DFT results

Pb2SSe (R-3m), (11-20) surface, 4.3 Å film by PBE -> electron affinity χ 3.2 eV